Simulation summary

| compound | symmetry | theory | result |
|---|---|---|---|
| tantalum aluminum carbide (Ta3Al3C) | Fd-3m | r2SCAN | reflectance (λ = 450 nm) 48 %; reflectance (λ = 550 nm) 50 %; reflectance (λ = 633 nm) 53 %; reflectance (λ = 650 nm) 53 % |
| Pb(OH)Cl | Pnma | HSE06 | calculated E_g 4.44 eV |
| cesium lithium chloride (CsLi2Cl3) | Pbcn | r²SCAN+rVV10 shifted to the HSE06 gap | refractive index extrapolated to infinite wavelength 1.62; high-frequency relative permittivity 2.63; 589 nm refractive index 1.64; long-wavelength birefringence 0.004; birefringence Δn at 589 nm 0.004; Abbe number 51 |
| radium iron selenide (RaFe2Se4) | I4/m | r²SCAN+rVV10 | energy above the ground-state hull 0.0 meV/atom; cohesive energy 4.20 eV per atom; crystal density 5.99 g/cm3; SOC-corrected formation energy -1.009 eV per atom |